DFT results

compound; space group; system; theory; areal ballistic conductance for transport normal to the (111) plane [×10¹⁵ S/m²]
orthorhombic osmium diboride; Pmmn; r2SCAN-relaxed structure, a < c < b; r2SCAN; 0.470